Computed values

Q: What does HSEsol give for CaGe$_{2}$LaNi$_{4}$(11$\bar{2}$0) (P$\bar{6}$m2) (6.1-Å-thick slab) (remark: doubtful: it includes the strain energy of another functional's geometry)?
A: The E$_{surf}$ is 1.5 J/m^2.

Q: What does EV93 give for a phosphorus-for-oxygen substitution in CdNa$_{2}$O$_{4}$Ti (I$\bar{4}$) (1 out of 16)?
A: The calculated largest spacing between adjacent energy levels near the Fermi level is 1.448 eV and the calculated energy separation between the highest filled and lowest empty states is 0.830 eV.

Q: What does PBE0 give for Hg substituting for Ga in α-Ga2O3 (R-3c) (1 in 16)?
A: The calculated largest spacing between adjacent energy levels near the Fermi level is 2.870 eV, the calculated energy separation between the highest filled and lowest empty states is 0.000 eV, the net spin magnetisation per cell is 1 Bohr magnetons and the maximum local spin moment is 0.202 Bohr magnetons.
Measurements on undoped Ga2O3 (α, corundum, R-3c) find a band gap of 5.1 eV.

Q: What does HSE06+D3 give for a 2D sheet of BrTeY (Pmmn) (2 layers thick)?
A: The calculated bandgap is 2.1 eV.

Task: estimate the PBEsol result for a neutral Sc vacancy (16-fold site) in ScFe3 (R-3m) (36-atom cell).
Answer: average displacement of first-nearest-neighbor atoms away from the defect site -0.026 Å and largest displacement magnitude among host-lattice atoms 0.158 Å

Task: estimate the HSE06 result for a neutral Sn-on-La antisite (6-fold site) in La5Ga2Sn (I4/mcm) (32-atom cell, from the pure elements) (remark: doubtful: it includes the strain energy of another functional's geometry).
Answer: E$_{f}$ -0.6 eV

Task: estimate the vdW-DF2 result for Ag$_{2}$Br$_{2}$Cl$_{3}$Cs$_{3}$ (Fmmm).
Answer: calculated largest spacing between adjacent energy levels near the Fermi level 1.682 eV and calculated energy separation between the highest filled and lowest empty states 1.682 eV

Q: What does r²SCAN give for a nitrogen-for-carbon substitution (site 1 of 4) in C$_{4}$Ge$_{2}$Si$_{5}$Sn (Pmm2) (1 out of 16)?
A: The a-axis lattice constant is 3.401 Å, the cell length b is 3.423 Å, the unit-cell edge length c is 14.71 Å, the average of the 4 shortest interatomic distances from the doping site is 1.995 Å and the change in average atomic volume is -0.184 %.

Q: What does LDA give for an oxygen-for-fluorine substitution in cubic rubidium hexafluorotitanate (Fm$\bar{3}$m) (1 out of 24)?
A: The calculated largest spacing between adjacent energy levels near the Fermi level is 3.473 eV and the calculated energy separation between the highest filled and lowest empty states is 0.000 eV.

Q: What does HSE06 give for a lead-for-iron substitution in potassium ferrite (KFeO$_{2}$) (I$\bar{4}$2d) (1 out of 8) (remark: doubtful)?
A: The substitution energy is 3.5 eV.

Task: estimate the SCAN result for AuMg$_{3}$N (Pm$\bar{3}$m).
Answer: mean density of states in a window of roughly ±0.4 eV centred on E$_{F}$ 0.300 states/eV per atom

Task: estimate the r²SCAN result for AgPt$_{2}$(001) (P2$_{1}$/m) (8.3-Å-thick slab).
Answer: calculated bandgap 0.0 eV

Task: estimate the PBEsol result for Ag2GaAlO4 (I-4).
Answer: calculated bandgap 0.2 eV

Task: estimate the r²SCAN result for the (101) surface of Sc5RhGa4 (P4/mmm) (12.9 Å film).
Answer: E$_{surf}$ 1.6 J/m^2

Task: estimate the HSE06 result for CrCsTe$_{2}$ (C2/m).
Answer: net magnetization 0.8 Bohr magnetons per atom

Q: What does N12 give for a neutral native boron interstitial in BBaPRu$_{2}$ (I4mm) (cell size N$_{atoms}$ = 25)?
A: The mean density of states in a window of roughly ±0.4 eV centred on E$_{F}$ is 0.500 states/eV per atom.

Task: estimate the r²SCAN result for a neutral Sn-on-Ni antisite in Ni3Sn7 (Im-3m) (40-atom cell, Sn-rich).
Answer: E$_{f}$ 1.7 eV

Task: estimate the HSE12+SOC result for Mo$_{2}$S$_{6}$W (Cm).
Answer: calculated bandgap 1.5 eV

Q: What does PBEsol give for ullmannite-type BiIrTe?
A: The average volume per atom is 23 Å^3/atom.

Q: What does MACE-MPA-0 (machine-learned potential) give for La$_{3}$P$_{2}$S(11$\bar{2}$0) (P$\bar{3}$m1) (8.4-Å-thick slab)?
A: The E$_{surf}$ is 1.1 J/m^2.

Q: What does MGGAC give for F$_{6}$MgMnRb$_{2}$ (P4/mmm) (remark: not the ground state)?
A: The maximum local spin moment is 4.652 Bohr magnetons.

Task: estimate the PBEsol result for a neutral gold vacancy (site 2 of 2) in Au$_{3}$BiSr$_{2}$ (Fmmm) (vs. pure elements, 36 atoms/cell).
Answer: E$_{f}$ 1.0 eV

Q: What does PBEsol+SOC give for a film, in (001) orientation, of manganese disilicide (MnSi$_{2}$) (≈15 Å thick, Si → Au substitution at the outermost Si sites)?
A: The net magnetization is 0.4 Bohr magnetons per atom.

Task: estimate the PET-MAD-S 1.6 (machine-learned potential) result for AsIrZr (P$\bar{6}$2m).
Answer: bulk modulus K 169 GPa